Calculated properties

| Formula | Symmetry | System | Method | Remark | Result |
|---|---|---|---|---|---|
| rhombohedral cobalt hexafluorozirconate(01-12) surface | - | half a plane of F termination above 2 F and CoZr | r2SCAN+U | - | site-projected magnetic moment of the outermost Co atoms 2.61 μB |
| C8H16Mn3N6O16(110) surface | P-1, no. 2 | half a plane of H termination above half a plane of H and OH | r2SCAN+U+rVV10 | - | site-projected magnetic moment of the outermost Mn atoms 4.24 μB |
| Y2MnCrO6 | P21/c | (010) surface, ending in 2 O over Y, pattern: 1 of 2 that end so | r2SCAN+U | - | site-projected magnetic moment of the outermost Mn atoms 3.21 μB; site-projected magnetic moment of the outermost Cr atoms 2.32 μB |
| BaMoF6 | P-1 | (10-1) surface, ending in F over F, F and BaMo | r2SCAN+U | - | site-projected magnetic moment of the outermost Mo atoms 1.07 μB |
| NiBi12O20(110) surface | I23, no. 197 | half a plane of Bi termination above 3 O | DFT (r2SCAN) | - | site-projected magnetic moment of the outermost O atoms 0.02 μB; site-projected magnetic moment of the outermost Ni atoms 1.92 μB |
| Nb4Ti(111) surface | Fmmm, no. 69 | half a plane of Ti termination above Nb | DFT (r2SCAN) | - | site-projected magnetic moment of the outermost Ti atoms 0.90 μB |
| GaCo4(101) surface | I4/m, no. 87 | half a plane of Ga termination above Co | DFT (r2SCAN) | - | site-projected magnetic moment of the outermost Co atoms 1.96 μB |
| piemontite (Ca2MnAl2Si3O13H) | - | (100) surface, Ca termination above O, O and O | r2SCAN+U | - | site-projected magnetic moment of the outermost Mn atoms 3.31 μB |
| Ni8Co(100) surface | I4/mmm, no. 139 | half a plane of CoNi2 termination above 3 Ni | DFT (r2SCAN) | - | site-projected magnetic moment of the outermost Co atoms 2.07 μB; site-projected magnetic moment of the outermost Ni atoms 0.84 μB |
| FeBa2Ge2O7(101) surface | P-421m, no. 113 | O termination above Ba, 2 O, Ge and FeO | r2SCAN+U | - | site-projected magnetic moment of the outermost Fe atoms 3.30 μB |
| Mn2FeAl3 | P4/mmm | (100) surface, ending in half a plane of Mn2Fe over 3 Al | DFT (r2SCAN) | - | site-projected magnetic moment of the outermost Mn atoms 3.89 μB; site-projected magnetic moment of the outermost Fe atoms 2.87 μB |
| VZnO3(110) surface | Cmcm, no. 63 | Zn termination above 3 O | r2SCAN+U | - | site-projected magnetic moment of the outermost V atoms 0.76 μB |
| Mn6ScGe6(10-11) surface | P6/mmm, no. 191 | 2 Ge termination above 3 Mn | DFT (r2SCAN) | - | site-projected magnetic moment of the outermost Mn atoms 3.56 μB |
| NiP2O6 | C2/c | (110) surface, ending in half a plane of Ni over Ni and O | r2SCAN+U | - | site-projected magnetic moment of the outermost Ni atoms 1.70 μB |
| OsPr2NaO6(010) surface | P21/c, no. 14 | O termination above O | DFT (r2SCAN) | 4f moments left out | site-projected magnetic moment of the outermost Os atoms 1.20 μB |
| Cr2B3(010) surface | Cmcm, no. 63 | Cr termination above B | DFT (r2SCAN) | - | site-projected magnetic moment of the outermost Cr atoms 0.17 μB |
| Al3Gd(0001) surface | R-3m, no. 166 | Gd termination above 3 Al | DFT (r2SCAN) | - | site-projected magnetic moment of the outermost Gd atoms 7.23 μB |
| juangodoyite Na2Cu(CO3)2 | P21/c | (102) surface, ending in NaO over O | DFT (r2SCAN) | - | site-projected magnetic moment of the outermost Cu atoms 0.62 μB |
| NiMnO2F2 | P2/c | (100) surface, ending in half a plane of F over half a plane of Ni, half a plane of F and O | r2SCAN+U | - | site-projected magnetic moment of the outermost Ni atoms 1.69 μB; site-projected magnetic moment of the outermost Mn atoms 2.46 μB |
| In5Ti2(110) surface | P4/mbm, no. 127 | 2 In (out of TiIn2) termination above Ti (out of TiIn2) and 2 In | DFT (r2SCAN) | - | site-projected magnetic moment of the outermost Ti atoms 1.03 μB |
| L12 Zn3Mn(111) surface | - | Zn3Mn termination above Zn3Mn | DFT (r2SCAN) | - | site-projected magnetic moment of the outermost Mn atoms 4.00 μB |
| TaFeSr2O6(010) surface | P21/c, no. 14 | 2 O termination above Sr2FeTaO2 | r2SCAN+U | - | site-projected magnetic moment of the outermost Fe atoms 3.66 μB |
| α-FeSO4 | Cmcm | (110) surface, ending in O over S and 2 O | r2SCAN+U | - | site-projected magnetic moment of the outermost Fe atoms 3.36 μB |
| VSrBaF6(10-10) surface | P-31c, no. 163 | Sr (out of SrVF2) termination above 2 F, VF2 (out of SrVF2) and 2 F | r2SCAN+U | - | site-projected magnetic moment of the outermost V atoms 2.27 μB |